Cu2La2S5 (No. 84) | PET-OMat-S (machine-learned potential) | E_f: -1.23 eV/atom